Task: estimate the SevenNet-0 (machine-learned potential) result for Zn3Mg4O7 (R-3m, No. 166).
Answer: shear modulus (Hill average) 69.54 GPa, Young's modulus (Hill average) 181.1 GPa, elastic constant C11 261.0 GPa, elastic constant C12 102.2 GPa, elastic constant C13 92.36 GPa and elastic constant C33 274.9 GPa

Task: estimate the PBE result for Mn13Er2TmB2 (Cmmm, No. 65).
Answer: energy of formation -0.04 eV/atom

Q: What does PBE give for rock-salt NdS?
A: The bulk modulus is 68 GPa.

Q: What does PET-OMat-S (machine-learned potential) give for TaNbCo3Ga (P-6m2) (-2.4% uniaxial strain along [0001])?
A: The volume is 13.2 Å³/atom.

Task: estimate the PBE result for SnHfPb2O6 (P4/mmm, No. 123).
Answer: volume 14.2 Å³/atom

Task: estimate the PBE result for Zn3S2Se (P3m1) (at 4 GPa).
Answer: lattice constant a 3.850 Å, lattice constant c 9.442 Å, density 4.647 g/cm³, mean distance to the nearest neighbour 2.336 Å and mean distance from the Zn site to its 4 nearest neighbours 2.360 Å

Q: What does rigid-ion Morse (force field) give for BaSiO3 (Amm2) (remark: without LO-TO splitting)?
A: The top optical phonon is 853 cm-1.

Q: What does BLYP+D3 give for AlInO3 (R3c, No. 161) ((11-20) in-plane biaxial strain of +1%, no out-of-plane cell relaxation)?
A: The theoretical smallest direct gap is 2.472 eV.